Relaxed structures from a DFT study of interstitial O near the interface of Al2O3 on Si(001)

They can include metastable forms and reference structures, such as a clean host or a free molecule. Learned potentials proposed many of the starting structures, and made any amorphous part.

A periodic cell (Al54H4O94Si104), relaxed in HSE06:
256
Lattice="10.8885 0 0 0 10.8885 0 0.0498 0.3116 31.9149" pbc="T T T"
O 1.478 4.243 0.075
Si 4.945 6.025 0.429
Si 7.719 8.951 0.533
Si 5.961 10.535 0.474
Si 8.383 2.596 0.576
Si 0.249 5.265 0.559
Si 10.699 0.459 0.674
Si 2.594 3.194 0.717
Si 2.933 8.265 0.721
Si 6.584 7.236 1.601
Si 6.847 1.386 1.858
Si 9.694 4.043 1.948
Si 1.335 6.957 1.855
Si 9.478 9.722 1.883
Si 1.482 1.514 1.951
Si 4.129 4.391 1.975
Si 4.302 9.661 1.967
O 7.604 6.051 2.057
Si 2.862 0.124 3.233
Si 5.52 2.88 3.173
Si 10.883 8.315 3.2
Si 8.198 0.16 3.346
Si 8.397 5.38 3.317
Si 2.709 5.663 3.322
Si 0.11 2.762 3.373
Si 5.532 8.318 3.389
Si 4.17 1.534 4.595
Si 6.878 4.165 4.632
Si 9.585 6.945 4.63
Si 1.423 9.659 4.557
Si 9.584 1.474 4.708
Si 1.419 4.234 4.67
Si 4.124 6.953 4.675
Si 6.9 9.657 4.72
Si 0.086 0.101 5.986
Si 5.507 0.164 6.001
Si 8.223 2.847 6.037
Si 2.799 2.862 5.988
Si 0.061 5.597 6.012
Si 5.51 5.561 5.97
Si 2.764 8.325 5.988
Si 8.247 8.279 6.037
Si 1.426 1.491 7.343
Si 4.158 4.218 7.343
Si 4.126 9.683 7.347
Si 6.868 1.492 7.394
Si 9.582 4.235 7.367
Si 6.854 6.921 7.36
Si 1.432 6.954 7.367
Si 9.623 9.65 7.363
Si 2.771 0.135 8.718
Si 8.257 0.124 8.717
Si 0.055 2.851 8.704
Si 5.502 2.878 8.717
Si 2.805 5.58 8.702
Si 8.225 5.585 8.727
Si 0.077 8.31 8.728
Si 5.493 8.306 8.698
Si 4.137 1.504 10.046
Si 1.424 4.221 10.043
Si 9.59 1.497 10.102
Si 6.868 4.224 10.083
Si 4.155 6.936 10.082
Si 9.585 6.971 10.065
Si 1.413 9.669 10.103
Si 6.882 9.653 10.056
Si 5.54 0.171 11.372
Si 2.763 2.84 11.397
Si 8.196 2.85 11.449
Si 0.065 5.604 11.377
Si 2.778 8.288 11.43
Si 8.228 8.309 11.45
Si 0.049 0.132 11.485
Si 5.555 5.608 11.451
Si 4.178 4.173 12.698
Si 9.558 4.285 12.713
Si 4.2 9.682 12.678
Si 1.42 1.513 12.82
Si 6.845 1.479 12.842
Si 1.397 6.927 12.788
Si 6.921 6.958 12.865
Si 9.536 9.676 12.856
Si 2.837 5.515 14.011
Si 10.855 2.935 14.062
Si 5.543 8.416 14.106
Si 2.874 10.988 14.065
Si 5.465 2.86 14.168
Si 8.294 5.565 14.231
Si 10.89 8.27 14.167
Si 8.165 0.142 14.277
Si 4.166 6.965 15.265
Si 1.45 4.191 15.362
Si 1.454 9.667 15.361
Si 9.509 1.653 15.523
Si 6.847 4.192 15.533
Si 4.112 1.475 15.558
Si 9.609 6.942 15.686
Si 6.779 9.683 15.716
Si 0.481 0.604 16.397
Si 2.166 2.286 16.563
Si 5.71 5.9 16.644
Si 2.683 8.131 16.613
Si 0.526 5.805 16.756
Si 7.963 2.725 17.043
Si 7.984 8.103 17.025
Si 5.606 0.435 17.088
O 1.58 7.015 17.146
O 6.864 6.911 17.28
O 6.976 1.382 17.504
H 0.172 0.314 17.827
H 4.933 5.345 17.768
O 3.594 8.711 17.798
O 2.182 2.359 18.225
O 0.44 5.044 18.204
O 8.524 8.758 18.391
O 8.288 3.347 18.471
O 5.202 0.382 18.721
Al 1.064 3.629 19.247
Al 1.609 0.856 19.28
O 1.489 10.035 19.288
Al 7.027 0.892 19.405
Al 3.728 8.266 19.456
O 8.783 0.61 19.603
O 2.498 4.67 19.603
O 5.426 7.61 19.618
O 0.343 2.054 19.679
O 5.411 4.703 19.828
Al 1.158 6.048 19.753
O 7.918 5.613 19.863
Al 8.645 9.635 19.929
O 2.242 7.477 19.999
Al 7.635 3.777 20.142
Al 6.257 6.153 20.052
O 10.689 7.204 20.096
O 6.582 2.3 20.309
O 6.909 10.167 20.307
Al 4.443 0.217 20.403
Al 0.853 8.782 20.356
O 2.898 1.058 20.495
Al 9.832 1.603 20.625
Al 3.904 4.428 20.581
O 0.275 4.677 20.571
Al 9.119 6.632 20.704
O 4.286 9.411 20.684
O 10.164 9.623 20.808
Al 6.023 8.725 20.963
O 8.074 8.107 21.082
O 9.069 3.132 21.156
O 4.134 3.033 21.63
O 6.115 6.606 21.798
O 5.233 0.734 21.911
O 10.614 0.927 22.035
O 3.413 5.497 22.008
Al 2.812 1.905 22.051
Al 5.854 2.5 22.058
O 6.932 4.054 22.051
Al 10.438 4.436 22.14
O 1.372 9.205 22.113
O 9.087 5.692 22.231
O 1.529 3.114 22.372
Al 10.639 10.033 22.516
O 6.212 9.14 22.73
Al 4.658 6.466 22.757
O 7.366 1.67 22.903
Al 8.203 8.443 22.885
Al 6.665 10.933 22.902
Al 8.326 3.121 22.962
Al 2.174 4.643 22.969
O 0.722 5.604 23.049
Al 7.223 5.575 23.096
O 9.991 8.304 23.179
O 8.343 10.215 23.25
O 2.173 0.887 23.32
O 3.982 7.965 23.257
O 10.071 3.166 23.432
Al 2.426 8.767 23.406
Al 0.428 1.802 23.5
Al 10.903 6.99 23.938
O 5.295 2.731 23.961
O 5.487 5.567 23.991
O 7.652 7.151 23.958
O 10.737 10.826 24.237
O 7.959 4.351 24.301
Al 4.979 9.18 24.27
O 2.989 4.136 24.425
O 5.728 10.829 24.488
O 1.464 7.84 24.568
Al 4.75 4.2 24.698
O 3.2 9.759 24.712
Al 9.126 10.483 24.833
Al 2.153 0.447 25.076
Al 5.083 1.426 25.083
O 1.049 2.053 25.28
O 10.259 6.153 25.348
Al 8.872 5.07 25.583
Al 7.398 7.686 25.646
O 5.709 8.299 25.642
O 3.454 1.577 25.684
O 8.553 9.048 25.696
Al 2.322 3.155 25.84
O 8.542 0.596 26.193
Al 1.994 8.442 26.189
O 7.735 6.109 26.441
O 1.439 10.227 26.428
O 4.489 4.342 26.474
O 5.883 2.022 26.556
O 1.841 4.905 26.554
O 3.464 7.442 26.746
O 9.863 4.229 26.803
Al 0.275 5.746 26.907
Al 3.386 5.706 27.037
Al 7.354 1.375 27.188
O 0.791 7.523 27.17
Al 5.187 8.117 27.412
Al 8.226 9.764 27.354
O 2.729 2.893 27.711
Al 4.729 2.87 27.666
O 7.253 8.295 27.669
Al 0.408 10.872 27.731
O 9.938 9.733 27.948
Al 9.668 2.993 27.994
O 7.962 2.648 28.19
O 5.66 6.544 28.232
Al 7.622 6.597 28.165
O 7.045 10.892 28.222
O 10.619 1.536 28.316
O 4.693 9.421 28.391
Al 10.642 8.142 28.472
O 9.433 6.905 28.558
O 4.416 1.362 28.741
O 0.504 5.236 28.672
Al 1.9 4.202 28.822
O 3.314 5.277 28.807
Al 2.693 1.557 28.932
O 1.79 10.957 28.928
O 5.611 3.775 28.95
Al 5.439 10.771 29.111
O 7.962 5.233 29.288
Al 4.994 5.4 29.371
Al 7.293 3.647 29.547
Al 9.815 5.419 29.633
O 9.902 3.521 29.678
O 1.646 2.715 29.872
O 0.578 8.595 29.862
Al 10.853 2.09 30.164
Al 1.37 9.971 30.37
O 5.627 11.01 30.829
O 0.36 0.456 31.01
O 5.447 5.602 30.994
H 8.198 8.925 31.059
O 7.563 3.223 31.186
O 10.298 5.967 31.204
H 3.433 2.879 31.537
O 2.499 9.703 31.596
O 9.784 1.999 31.893
O 3.808 7.37 31.889

A periodic cell (Al54H4O94Si104), relaxed in HSE06:
256
Lattice="10.8885 0 0 0 10.8885 0 0.0498 0.3116 31.9149" pbc="T T T"
O 3.998 7.096 0.102
Si 8.415 2.471 0.43
Si 0.416 5.277 0.376
Si 5.093 5.96 0.542
Si 6.003 10.464 0.495
Si 10.71 0.368 0.603
Si 2.658 3.21 0.565
Si 3.041 8.281 0.701
Si 7.71 8.802 0.678
Si 9.856 3.928 1.613
Si 6.871 1.38 1.825
Si 1.416 1.606 1.843
Si 1.393 6.966 1.792
Si 6.662 7.121 1.911
Si 9.495 9.696 1.893
Si 4.091 4.376 1.97
Si 4.276 9.746 1.981
O 8.941 5.177 2.118
Si 5.512 2.877 3.138
Si 2.815 0.231 3.18
Si 0.016 8.31 3.173
Si 8.205 0.169 3.331
Si 0.063 2.829 3.33
Si 2.701 5.685 3.308
Si 8.027 5.845 3.288
Si 5.442 8.391 3.428
Si 1.399 9.72 4.513
Si 4.136 1.588 4.579
Si 1.371 4.29 4.644
Si 6.818 4.268 4.565
Si 9.526 7.056 4.643
Si 9.552 1.527 4.677
Si 4.067 7.001 4.693
Si 6.865 9.713 4.72
Si 0.057 0.157 5.958
Si 5.468 0.221 5.99
Si 2.762 2.925 5.967
Si 8.184 2.935 5.971
Si 5.464 5.612 5.97
Si 10.885 5.651 5.979
Si 2.713 8.39 5.979
Si 8.219 8.378 6.066
Si 1.404 1.536 7.321
Si 4.113 4.272 7.34
Si 9.546 4.279 7.345
Si 1.373 7.012 7.342
Si 6.831 6.97 7.348
Si 4.1 9.726 7.337
Si 6.837 1.573 7.353
Si 9.6 9.737 7.374
Si 2.744 0.179 8.705
Si 8.221 0.206 8.704
Si 0.025 2.894 8.683
Si 5.468 2.93 8.703
Si 2.759 5.64 8.684
Si 8.196 5.628 8.715
Si 5.466 8.35 8.691
Si 0.039 8.365 8.722
Si 4.114 1.545 10.033
Si 1.394 4.265 10.027
Si 6.86 9.706 10.039
Si 9.565 1.55 10.097
Si 6.84 4.268 10.073
Si 4.125 6.979 10.07
Si 9.556 7.014 10.056
Si 1.39 9.712 10.094
Si 5.514 0.211 11.363
Si 2.738 2.881 11.383
Si 8.169 2.896 11.445
Si 0.036 5.643 11.367
Si 5.526 5.647 11.443
Si 2.754 8.329 11.424
Si 8.202 8.352 11.439
Si 0.024 0.172 11.475
Si 4.16 4.203 12.692
Si 9.536 4.322 12.71
Si 4.182 9.717 12.673
Si 1.401 1.548 12.809
Si 6.824 1.513 12.835
Si 1.377 6.958 12.779
Si 9.519 9.708 12.85
Si 6.899 6.994 12.856
Si 2.816 5.541 14.003
Si 10.835 2.964 14.054
Si 5.524 8.447 14.101
Si 2.857 11.022 14.06
Si 5.447 2.889 14.17
Si 8.27 5.596 14.229
Si 10.876 8.298 14.163
Si 8.144 0.17 14.267
Si 4.154 6.984 15.256
Si 1.438 4.207 15.356
Si 1.448 9.69 15.358
Si 9.494 1.674 15.512
Si 6.836 4.21 15.542
Si 4.101 1.496 15.564
Si 9.6 6.96 15.679
Si 6.767 9.705 15.711
Si 0.462 0.619 16.391
Si 2.148 2.299 16.563
Si 5.694 5.92 16.645
Si 2.679 8.148 16.612
Si 0.52 5.819 16.754
Si 7.977 8.119 17.015
Si 5.6 0.449 17.097
Si 7.96 2.731 17.052
O 1.565 7.038 17.123
O 6.852 6.932 17.262
O 6.972 1.39 17.505
H 0.146 0.324 17.817
H 4.918 5.373 17.774
O 3.599 8.702 17.801
O 2.162 2.359 18.222
O 0.455 5.049 18.194
O 8.525 8.765 18.377
O 8.31 3.336 18.479
O 5.204 0.379 18.728
Al 1.606 0.846 19.285
Al 1.034 3.621 19.26
O 1.477 10.027 19.276
Al 7.029 0.871 19.421
Al 3.737 8.241 19.459
O 8.783 0.586 19.605
O 2.47 4.646 19.646
O 5.431 7.578 19.635
O 0.337 2.035 19.689
O 5.376 4.692 19.834
Al 1.151 6.034 19.771
O 7.918 5.576 19.88
Al 8.647 9.604 19.935
O 2.244 7.461 19.989
Al 6.256 6.115 20.083
O 10.689 7.195 20.099
Al 7.67 3.744 20.168
O 6.592 2.287 20.317
O 6.914 10.137 20.305
Al 4.439 0.208 20.419
Al 0.854 8.77 20.353
O 2.893 1.048 20.498
O 0.209 4.677 20.548
Al 9.833 1.562 20.641
Al 3.887 4.403 20.611
Al 9.139 6.578 20.726
O 4.288 9.398 20.677
O 10.167 9.604 20.807
Al 6.022 8.703 20.967
O 8.088 8.068 21.082
O 9.086 3.092 21.18
O 4.131 3.001 21.653
O 6.133 6.568 21.819
O 5.254 0.708 21.915
O 10.609 0.889 22.048
Al 2.766 1.912 22.048
O 3.42 5.47 22.037
Al 5.861 2.48 22.085
O 6.95 4.026 22.067
O 1.375 9.175 22.112
Al 10.483 4.377 22.162
O 1.501 3.142 22.335
O 9.107 5.645 22.257
Al 10.634 9.994 22.521
O 6.217 9.111 22.727
Al 4.678 6.425 22.779
O 7.389 1.637 22.907
Al 8.213 8.398 22.887
Al 6.683 10.902 22.899
Al 8.341 3.093 22.986
Al 2.196 4.615 23.014
Al 7.236 5.54 23.122
O 0.741 5.576 23.057
O 3.998 7.925 23.249
O 10.003 8.265 23.183
O 8.357 10.173 23.231
O 2.124 0.888 23.306
Al 2.441 8.72 23.393
O 10.081 3.117 23.467
Al 0.396 1.726 23.551
Al 10.913 6.952 23.949
O 5.35 2.722 23.985
O 5.505 5.529 24.01
O 7.655 7.122 23.976
O 10.721 10.795 24.245
O 7.978 4.321 24.332
Al 4.988 9.157 24.261
O 3.018 4.037 24.432
O 5.777 10.794 24.497
O 1.487 7.799 24.569
O 3.232 9.751 24.642
Al 4.766 4.175 24.747
Al 9.109 10.452 24.827
Al 2.191 0.395 25.053
Al 5.116 1.394 25.078
O 1.046 1.978 25.329
O 10.267 6.123 25.357
O 3.479 1.501 25.609
Al 8.878 5.065 25.61
Al 7.378 7.665 25.664
O 5.677 8.257 25.652
O 8.543 9.023 25.691
Al 2.322 3.097 25.879
O 8.541 0.57 26.185
Al 1.987 8.352 26.211
O 1.47 10.144 26.399
O 4.522 4.37 26.519
O 1.835 4.88 26.471
O 7.728 6.089 26.467
O 5.877 1.997 26.577
O 3.443 7.361 26.828
O 9.889 4.254 26.862
Al 0.321 5.675 26.912
Al 3.31 5.601 27.135
Al 7.359 1.352 27.183
O 0.766 7.465 27.169
Al 8.233 9.744 27.348
Al 5.154 8.073 27.428
O 2.849 2.804 27.631
Al 4.717 2.855 27.68
O 7.245 8.283 27.655
Al 0.441 10.835 27.677
O 9.958 9.71 27.932
Al 9.717 2.97 27.997
O 8.004 2.637 28.155
Al 7.606 6.596 28.186
O 7.068 10.875 28.231
O 10.624 1.483 28.306
O 5.68 6.549 28.327
O 4.693 9.401 28.396
Al 10.645 8.117 28.465
O 9.393 6.931 28.606
O 4.465 1.343 28.827
O 0.55 5.295 28.752
Al 2.728 1.578 28.871
O 1.825 10.962 28.868
O 5.612 3.772 28.962
O 3.304 5.239 28.962
Al 5.46 10.74 29.121
O 7.979 5.194 29.286
Al 5.025 5.387 29.445
Al 7.291 3.611 29.483
Al 1.826 4.457 29.598
Al 9.796 5.424 29.596
O 9.985 3.493 29.687
O 0.658 8.557 29.817
O 1.676 2.658 29.903
Al 10.884 1.977 30.098
Al 1.491 9.922 30.285
O 5.725 10.896 30.845
O 0.468 0.363 30.991
O 7.537 3.1 31.093
O 5.542 5.57 31.072
O 10.35 6.023 31.138
H 8.159 8.663 31.229
H 3.586 2.862 31.483
O 1.78 4.688 31.516
O 2.659 9.624 31.471
O 9.725 1.785 31.739

A periodic cell (Al54H4O94Si104, charge -1, net moment 1 μB), relaxed in HSE06:
256
Lattice="10.8885 0 0 0 10.8885 0 0.0498 0.3116 31.9149" pbc="T T T"
O 9.703 1.717 -0.001
O 4.009 7.15 0.159
O 9.41 7.127 0.287
Si 8.338 2.613 0.531
Si 2.861 3.143 0.517
Si 5.083 5.973 0.547
Si 10.48 5.931 0.572
Si 5.854 10.562 0.579
Si 10.69 0.516 0.672
Si 2.987 8.296 0.723
Si 8.295 8.27 0.652
Si 1.432 1.728 1.846
Si 1.329 7.012 1.814
Si 6.832 1.422 1.863
Si 9.416 4.288 1.874
Si 6.727 7.06 1.891
Si 9.508 9.797 1.937
Si 4.134 4.369 1.999
Si 4.192 9.758 2.031
Si 2.751 0.292 3.217
Si 5.519 2.919 3.214
Si 10.868 2.988 3.231
Si 8.082 5.649 3.24
Si 0.042 8.405 3.222
Si 8.16 0.2 3.347
Si 2.669 5.682 3.268
Si 5.482 8.383 3.376
Si 4.121 1.604 4.601
Si 9.55 1.601 4.624
Si 1.342 4.313 4.629
Si 6.808 4.279 4.641
Si 4.059 7.015 4.641
Si 9.521 7.025 4.561
Si 1.395 9.778 4.58
Si 6.844 9.716 4.717
Si 0.026 0.222 5.955
Si 5.454 0.226 5.996
Si 2.731 2.942 5.96
Si 8.191 2.946 5.995
Si 5.428 5.639 5.975
Si 10.878 5.68 5.967
Si 8.212 8.347 6.014
Si 2.729 8.407 5.972
Si 1.383 1.565 7.332
Si 4.083 4.29 7.334
Si 9.549 4.305 7.348
Si 1.372 7.034 7.329
Si 6.814 6.987 7.34
Si 4.096 9.736 7.348
Si 9.573 9.744 7.33
Si 6.83 1.577 7.355
Si 2.729 0.195 8.7
Si 8.207 0.2 8.695
Si 0.017 2.922 8.696
Si 5.452 2.944 8.689
Si 8.183 5.645 8.707
Si 2.74 5.657 8.685
Si 0.028 8.392 8.695
Si 5.465 8.365 8.697
Si 4.103 1.559 10.027
Si 1.385 4.285 10.039
Si 9.548 7.036 10.039
Si 6.851 9.716 10.048
Si 9.553 1.556 10.086
Si 6.828 4.278 10.061
Si 4.115 6.99 10.067
Si 1.376 9.726 10.086
Si 5.502 0.226 11.361
Si 2.732 2.893 11.383
Si 8.154 2.902 11.433
Si 0.021 5.665 11.364
Si 5.518 5.656 11.437
Si 2.742 8.342 11.416
Si 8.198 8.362 11.437
Si 10.902 0.184 11.469
Si 4.157 4.211 12.692
Si 9.523 4.331 12.698
Si 4.17 9.729 12.669
Si 6.813 1.524 12.833
Si 1.393 1.557 12.805
Si 1.369 6.972 12.774
Si 9.514 9.718 12.847
Si 6.892 7 12.85
Si 10.825 2.974 14.043
Si 2.809 5.551 13.995
Si 2.848 0.144 14.061
Si 5.516 8.455 14.093
Si 5.44 2.897 14.175
Si 8.259 5.598 14.223
Si 10.872 8.31 14.161
Si 8.134 0.177 14.261
Si 4.149 6.991 15.249
Si 1.431 4.213 15.343
Si 1.443 9.698 15.361
Si 9.488 1.678 15.502
Si 6.833 4.213 15.548
Si 4.093 1.504 15.57
Si 9.594 6.965 15.668
Si 6.759 9.711 15.706
Si 0.454 0.628 16.388
Si 2.138 2.309 16.564
Si 5.687 5.925 16.641
Si 2.677 8.153 16.61
Si 0.516 5.825 16.738
Si 7.973 8.12 17.004
Si 5.594 0.452 17.101
Si 7.961 2.726 17.052
O 1.56 7.043 17.116
O 6.846 6.938 17.256
O 6.968 1.389 17.508
H 0.133 0.34 17.815
H 4.907 5.384 17.77
O 3.601 8.696 17.802
O 2.14 2.369 18.224
O 0.456 5.049 18.173
O 8.529 8.762 18.363
O 8.333 3.322 18.478
O 5.2 0.376 18.735
Al 1.601 0.85 19.281
Al 0.999 3.627 19.27
O 1.473 10.031 19.271
Al 7.027 0.854 19.425
Al 3.741 8.23 19.458
O 8.781 0.567 19.603
O 5.431 7.563 19.643
O 0.331 2.027 19.709
O 2.435 4.646 19.667
O 5.343 4.696 19.824
Al 1.138 6.041 19.752
O 7.918 5.552 19.88
Al 8.649 9.576 19.933
O 2.241 7.461 19.982
Al 6.256 6.094 20.09
O 10.687 7.209 20.082
Al 7.7 3.722 20.173
O 6.6 2.282 20.307
Al 0.854 8.772 20.35
O 6.92 10.112 20.297
Al 4.425 0.207 20.428
O 2.881 1.05 20.503
O 0.13 4.713 20.506
Al 3.868 4.398 20.616
Al 9.829 1.527 20.653
Al 9.164 6.53 20.728
O 4.285 9.393 20.673
O 10.168 9.601 20.805
Al 6.02 8.693 20.963
O 8.105 8.039 21.078
O 9.102 3.065 21.187
O 4.128 2.99 21.654
O 6.149 6.551 21.823
O 5.277 0.695 21.902
Al 2.708 1.955 22.031
O 3.437 5.482 22.032
O 10.575 0.861 22.075
Al 5.867 2.468 22.082
O 6.96 4.009 22.056
O 1.37 9.165 22.116
O 1.491 3.241 22.211
Al 10.541 4.337 22.16
O 9.12 5.609 22.266
Al 10.612 9.962 22.529
O 6.218 9.093 22.719
Al 4.7 6.412 22.787
O 7.413 1.617 22.89
Al 8.21 8.364 22.884
Al 6.696 10.888 22.89
Al 8.358 3.081 22.98
Al 2.213 4.636 23.006
O 0.757 5.589 23.048
Al 7.251 5.516 23.122
O 10.003 8.243 23.183
O 8.362 10.142 23.225
O 2.059 0.947 23.297
O 4.004 7.901 23.263
Al 2.448 8.704 23.39
O 10.104 3.089 23.478
Al 0.325 1.642 23.625
O 5.387 2.702 23.978
O 5.514 5.499 24.008
Al 10.919 6.941 23.96
O 7.653 7.1 23.985
O 7.986 4.298 24.325
Al 4.995 9.149 24.257
O 10.694 10.767 24.269
O 3.027 3.976 24.387
O 5.805 10.778 24.491
O 1.49 7.803 24.581
O 3.251 9.793 24.558
Al 4.768 4.143 24.74
Al 9.076 10.424 24.84
Al 2.203 0.379 25.042
Al 5.127 1.374 25.067
O 1.031 1.93 25.366
O 10.274 6.1 25.356
O 3.482 1.489 25.546
Al 8.879 5.046 25.607
Al 7.374 7.641 25.683
O 5.675 8.247 25.657
O 8.536 8.996 25.696
Al 2.331 3.059 25.872
O 8.505 0.546 26.187
Al 1.968 8.306 26.247
O 1.849 4.849 26.397
O 1.511 10.11 26.41
O 4.522 4.34 26.501
O 7.743 6.068 26.48
O 5.842 1.948 26.59
O 9.882 4.195 26.817
O 3.439 7.338 26.815
Al 0.338 5.607 26.902
Al 3.3 5.565 27.124
Al 7.322 1.31 27.201
O 0.755 7.421 27.189
Al 5.147 8.044 27.441
Al 8.236 9.718 27.366
O 2.876 2.736 27.598
Al 4.713 2.835 27.704
O 7.26 8.253 27.66
Al 0.464 10.811 27.686
Al 9.684 2.905 27.941
O 9.971 9.679 27.908
O 7.961 2.614 28.133
Al 7.614 6.568 28.213
O 10.61 1.445 28.276
O 5.687 6.527 28.327
O 7.064 10.84 28.262
O 4.701 9.377 28.411
Al 10.641 8.089 28.488
O 0.566 5.206 28.68
O 9.402 6.902 28.677
O 4.458 1.323 28.884
Al 2.711 1.599 28.917
O 3.289 5.245 28.908
O 1.801 10.97 28.919
O 5.607 3.764 28.973
Al 5.448 10.713 29.164
O 7.992 5.167 29.292
Al 7.295 3.593 29.497
Al 4.987 5.377 29.45
O 9.898 3.43 29.618
Al 9.84 5.326 29.564
Al 1.82 4.557 29.768
O 0.614 8.584 29.846
O 1.639 2.68 29.889
Al 10.876 2.017 30.081
Al 1.396 9.973 30.349
O 5.746 10.835 30.902
O 0.334 0.428 31.02
O 7.511 3.138 31.131
O 5.528 5.615 31.061
O 10.727 5.558 31.054
H 7.869 9.102 31.258
O 2.364 4.607 31.434
O 2.585 9.657 31.51
H 3.78 2.451 31.736
